Computed values

We ran r²SCAN on MgTi2Pt3 (P4/mmm, no. 123) and found that its plasma frequency is 4.88 eV, its Fermi velocity vF (rms) is 5.70 ×10⁵ m/s, its interconnect figure of merit ρλ is 12.5 ×10⁻¹⁶ Ω m², its smallest principal plasma frequency is 4.79 eV, its maximum plasma energy ħω_p is 5.05 eV and its resistivity × MFP along the best axis is 11.9 ×10⁻¹⁶ Ω m².

When IrInSb (F-43m, no. 216) is calculated with r²SCAN, the interband part of Im ε(ω) at a photon energy of 0.5 eV is 22, the interband part of Im ε(ω) at a photon energy of 0.75 eV is 34, the interband part of Im ε(ω) at a photon energy of 1 eV is 27, the interband part of Im ε(ω) at a photon energy of 1.25 eV is 18, the interband part of Im ε(ω) at a photon energy of 1.5 eV is 16 and the interband part of Im ε(ω) at a photon energy of 2 eV is 13.

We ran r²SCAN on Y8As3NSe4 (R-3m, no. 166) and found that its average atomic basin volume of yttrium from Bader analysis is 15.6 Å3, its average atomic basin volume of arsenic from Bader analysis is 31.9 Å3, its average atomic basin volume of nitrogen from Bader analysis is 20.4 Å3 and its average atomic basin volume of selenium from Bader analysis is 32.1 Å3.

When cobalt iodate (Co(IO3)2) (P2_1, no. 4) is calculated with r²SCAN shifted to the HSE06 gap, the long-wavelength limit of the optical refractive index n∞ is 1.99, the electronic contribution to the dielectric constant is 3.94, the n at 589 nm is 2.03, the long-wavelength birefringence is 0.209, the Δn(589 nm) is 0.228 and the Vd is 29.